DFT results

r²SCAN run on InGa2SbBi2 [P3m1], +0.75% biaxial strain in the (0001) plane finished: strain along the (0001) plane normal = -0.433 %
GGA-PBE run on Ti3C2Ge [P6_3/mmc], (0001) biaxial strain, ε = +1.2% finished: strain along the (0001) plane normal = -0.642 %
GGA-PBE run on AlGa5P6 [P3m1], (0001) biaxial strain, ε = -1% finished: strain along the (0001) plane normal = 0.372 %
PBE+D3(BJ) run on ordered AlTe0.25Se0.5S0.25 [P3], (0001) biaxial strain, ε = -1% finished: strain along the (0001) plane normal = 0.496 %
GGA-PBEsol run on Al4In2N5P [P3m1], (0001) biaxial strain, ε = -1% finished: strain along the (0001) plane normal = 0.691 %
GGA-PBEsol run on GeSi5C2 [R3m], +1% biaxial strain in the (0001) plane finished: strain along the (0001) plane normal = -0.907 %
GGA-PBE run on ordered CdS0.5Se0.5 [R-3m], (0001) biaxial strain, ε = -1.6% finished: strain along the (0001) plane normal = 1.429 %
GGA-PBEsol run on beta-Cr2N [P-31m], +1.5% biaxial strain in the (0001) plane finished: strain along the (0001) plane normal = -1.627 %
GGA-PBE run on hexagonal sodium carbonate, (0001) biaxial strain, ε = +4.5% finished: strain along the (0001) plane normal = -4.203 %
GGA-PBE run on SnSi5C6 [P3m1], +2.25% biaxial strain in the (0001) plane finished: strain along the (0001) plane normal = -0.473 %
GGA-PBE run on ordered Ge0.5Si2Sn0.5C2 [R3m], (0001) biaxial strain, ε = -0.8% finished: strain along the (0001) plane normal = 0.341 %
PBE+D3(BJ) run on 1T-TiSe2 [P-3m1], -3.6% biaxial strain in the (0001) plane finished: strain along the (0001) plane normal = 2.358 %
PBE+D3(BJ) run on Bi3InTe3 [R3m], (0001) biaxial strain, ε = +2% finished: strain along the (0001) plane normal = -2.453 %
GGA-PBEsol run on A-gadolinia, (0001) biaxial strain, ε = -1% finished: strain along the (0001) plane normal = 1.141 %
PBE+D3(BJ) run on ordered Mo0.5W0.5SSe [P-6m2], (0001) biaxial strain, ε = -0.75% finished: strain along the (0001) plane normal = 0.274 %
GGA-PBEsol run on V2Ti4HfN7 [R3m], (0001) biaxial strain, ε = -1.5% finished: strain along the (0001) plane normal = 1.244 %
PBE+D3(BJ) run on ZrSnO4 [P-3m1], +1.5% biaxial strain in the (0001) plane finished: strain along the (0001) plane normal = -0.953 %
GGA-PBE run on Mo2Ti2C3Si [P6_3/mmc], (0001) biaxial strain, ε = -2.4% finished: strain along the (0001) plane normal = 1.876 %
LDA run on ordered Ga0.5Al1.5O3 [R3], (0001) biaxial strain, ε = +1.5% finished: strain along the (0001) plane normal = -0.854 %
GGA-PBEsol run on corundum-type gallium(III) oxide, (0001) biaxial strain, ε = +2% finished: strain along the (0001) plane normal = -1.476 %
r2SCAN+rVV10 run on W3NbSe8 [P-6m2], (0001) biaxial strain, ε = +1% finished: strain along the (0001) plane normal = -0.412 %
GGA-PBE run on CuPt-ordered InGaSb2 [R3m], -2.25% biaxial strain in the (0001) plane finished: strain along the (0001) plane normal = 1.165 %
GGA-PBEsol run on ordered In0.5Al0.5N [P3m1], (0001) biaxial strain, ε = -0.5% finished: strain along the (0001) plane normal = 0.289 %
r²SCAN run on SnPt2Li [P6_3/mmc], (0001) biaxial strain, ε = -0.75% finished: strain along the (0001) plane normal = 0.900 %
PBE+D3(BJ) run on Pt2VSe4Te2 [P-3m1], (0001) biaxial strain, ε = -2% finished: strain along the (0001) plane normal = 3.760 %
LDA run on MoSnLi2O6 [R-3], (0001) biaxial strain, ε = -4.5% finished: strain along the (0001) plane normal = 3.884 %
GGA-PBEsol run on Co3Ru [R-3m], (0001) biaxial strain, ε = -1% finished: strain along the (0001) plane normal = 0.555 %
PBE+D3(BJ) run on VReS4 [P-3m1], +1.5% biaxial strain in the (0001) plane finished: strain along the (0001) plane normal = -0.726 %
GGA-PBE run on ordered PdSe0.5Te0.5 [P-6m2], (0001) biaxial strain, ε = -2% finished: strain along the (0001) plane normal = 2.413 %
GGA-PBEsol run on GaIn2Te2Se [P3m1], (0001) biaxial strain, ε = -3% finished: strain along the (0001) plane normal = 3.741 %
PBE+D3(BJ) run on CdI2-type magnesium iodide, (0001) biaxial strain, ε = +2.4% finished: strain along the (0001) plane normal = -1.386 %
GGA-PBEsol run on MgZnHg6SeSTe6 [R3m], +1.5% biaxial strain in the (0001) plane finished: strain along the (0001) plane normal = -1.194 %